formula, system, theory, remark, IR band intensity per simulation cell (electric field along the surface normal) [km/mol]
α-cristobalite SiO2(101) with 4.9 single silanols per nm², "band of the Si-O stretch of O bonded to Si and Y (the lower in wavenumber of 2 such; one mode per cell) at the reacting site after the step Y-O-H* + HfCl4 → Y-O-HfCl3* + HCl (earlier: YCp3 binds at O-H and loses Cp as CpH, then H2O replaces the grafted group's Cp with OH, releasing CpH (twice)), 1.6 nm² cell", r²SCAN+rVV10, "not checked against measurements; one OH had gained or lost an atom beforehand, which the equation doesn't show; the product may have lower forms", 0.2
clean Ru(0001), "band of the C-C stretch of CH3 bonded to C (2 modes per cell) at the reacting site after the step ZnEt* → Zn* + Et* (earlier: ZnEt2 dissociates at its bond to Et), 1.0 nm² per periodic cell", PBEsol, not checked against measurements; the product may have lower forms, 0.3